RPBE ΔSCF on r2SCAN+rVV10 geometries predicts that a surface Co atom (bonded to 9 Co, and to Si of the adsorbate; 0.1 Å above the adsorbate-free surface's top heavy atom; one of 2 alike) beside reacted SiHMe3 (split into C3H9Si (on Co) and H (on Co)) on bare Co(0001) (coverage 1.19 per nm²) (remark: its lab check passed, but had no case like this; other products may be lower; about the mean of a spin-split line) has a ΔE_B(Co 2p3/2) relative to the substrate line of -0.17 eV.